Compound, Symmetry, System, Method, Bromine Bader net charge at a total defect charge of +5 [e], Bromine Bader net charge at a total defect charge of +2 [e], Bromine Bader net charge at a total defect charge of +1 [e], Bromine Bader net charge at a total defect charge of 0 [e], Bromine Bader net charge at a total defect charge of -1 [e]
cubic scandium sesquioxide, Ia-3, Br atom occupying an O lattice site, r²SCAN, 1.12, -0.46, -0.65, -0.66, -0.67